[RPBE] tantalum disilicide in P6222, off-center H on the Si site (remark: not checked against measurements): formation energy relative to the most stable H site in the extreme Ta-rich limit, where a native defect has zero formation energy = 0.00 eV, formation energy relative to the most stable H site in the extreme Si-rich limit, where a native defect has zero formation energy = 2.21 eV, formation energy relative to the most stable H site, at the midpoint of the chemical potential range = 0.75 eV
[harmonic transition-state theory on rev-vdW-DF2] scission of N(CH3)3* into CH3N(CH2)CH3* and H* on the (100) face of the δ phase of Ni2Si terminated by Ni (axes b < a < c) (remark: this method missed its lab check on barriers): log10 k_fwd (s⁻¹) at 200 °C = 2.5, log10 k_fwd (s⁻¹) at 300 °C = 4.2, log10 k_fwd (s⁻¹) at 400 °C = 5.5, log10 kb (s⁻¹ per site, unit coverages) at 300 °C = 7.3, log10 of the reactive sticking coefficient at 300 °C = -0.3
[r²SCAN+rVV10] wurtzite AlN with Mg on 8.33% of the cation sites and Si on 8.33% of the cation sites, (0001) film at -3% biaxial strain, one quasi-random Al40Mg4Si4N48 cell: effective coordination of N atoms = 3.8, mean N bond length = 1.853 Å
[r2SCAN meta-GGA] amorphous 1:2:1 indium-gallium-zinc oxide, O atom (bonded to 3 Ga; 3.32 Å from the defect) at an O vacancy holding two H (charge 0; as two H on metals; the missing O was bonded to 3 In; nearest metals In at 2.1 Å, In at 2.1 Å, In at 2.1 Å, Ga at 3.2 Å and Zn at 3.7 Å) (remark: such values missed their lab check; a learned potential made the glass): nuclear quadrupole coupling constant C_Q of ¹⁷O = 6.27 MHz, electric field gradient asymmetry parameter = 0.25